At the r²SCAN level, delafossite AgInO2 shows a conduction-band effective mass of 0.33 m₀. At the r²SCAN level, TaNiIrAl in #216 shows an imaginary dielectric function ε2 (interband only) at 0.5 eV of 35, an imaginary dielectric function ε2 (interband only) at 0.75 eV of 7.9, an imaginary dielectric function ε2 (interband only) at 1 eV of 12, an imaginary dielectric function ε2 (interband only) at 1.25 eV of 16, an imaginary dielectric function ε2 (interband only) at 1.5 eV of 18 and an imaginary dielectric function ε2 (interband only) at 2 eV of 27. At the r²SCAN level, La2Ag3AuAl4 in #115 shows an elastic constant C11 of 139 GPa, an elastic constant C12 of 46.9 GPa, an elastic constant C13 of 72.6 GPa, an elastic constant C33 of 117 GPa, an elastic constant C44 of 45.8 GPa and an elastic constant C66 of 29.3 GPa. At the r²SCAN level, La2Cu4Ga3Ge in #115 (remark: metallic, and in good metals electrons carry most of the heat) shows a B/G ratio of 2.27, a speed of sound (longitudinal) of 4.50 km s⁻¹, a transverse sound velocity of 2.37 km s⁻¹, an average sound velocity of 2.65 km s⁻¹, a Debye characteristic temperature of 300 K and a minimum phonon thermal conductivity of 0.74 W/m-K. According to r²SCAN, Mg2NiGa8 in #123 has a spectral reflectance R(λ) at 450 nm of 78 %, a spectral reflectance R(λ) at 550 nm of 79 %, a spectral reflectance R(λ) at 633 nm of 81 % and a spectral reflectance R(λ) at 650 nm of 81 %. At the r²SCAN level, Ti2CoNi in #123 shows an EFG Vzz (Ti) of -0.50 ×10²¹ V/m², a ηQ(Ti) of 0.28, an abs(CQ) for Ti of 3.00 MHz, a frequency of the uppermost Ti NQR line of 0.638 MHz, an EFG Vzz (Co) of -1.31 ×10²¹ V/m² and a ηQ(Co) of 0.52. According to r2SCAN+rVV10, HfTe in #129 has a Re εr at 633 nm wavelength of 12 and an imaginary relative permittivity (2nk) at 633 nm of 12. At the r2SCAN+rVV10 shifted to the HSE06 gap level, C3H16N6O2S3 in C2/c shows an index of refraction at 589 nm along a principal axis tilted 33° from a of 1.78, a refractive index at 589 nm for light polarized along b of 1.81 and a n (λ = 589 nm, E at 31° to c) of 1.84. According to r²SCAN, CaZn7Al5 in #44 has an unscreened plasma frequency of 5.51 eV, a r.m.s. Fermi speed of 8.10 ×10⁵ m/s, a ρλ of 14.2 ×10⁻¹⁶ Ω m², a lowest plasma frequency ωp of 4.48 eV, a ħω_p (max) of 6.66 eV and a ρ0λ along the best axis of 10.8 ×10⁻¹⁶ Ω m². At the r²SCAN level, K5Hf2F13 in #12 shows a DOS effective mass md* of the conduction band of 0.63 m₀, a CB effective density of states at room temperature of 1.3e+19 cm⁻³, an energy distance from the lowest conduction band to the next of 0.39 eV, a hole eff. mass of 27 m₀, a hole DOS effective mass of 23 m₀ and a 300 K effective density of valence-band states NV of 2.7e+21 cm⁻³. According to r²SCAN, MgIn2Ga9 in P4/mmm has an unscreened plasma frequency of 8.31 eV, a r.m.s. Fermi speed of 11.4 ×10⁵ m/s, a ρλ of 8.54 ×10⁻¹⁶ Ω m², a lowest plasma frequency ωp of 7.01 eV, a ħω_p (max) of 8.88 eV and a ρ0λ along the best axis of 7.61 ×10⁻¹⁶ Ω m². At the r²SCAN level, Sc3Zr2Si3 in #193 shows a Re εr at 633 nm wavelength of 4.8 and an imaginary relative permittivity (2nk) at 633 nm of 18.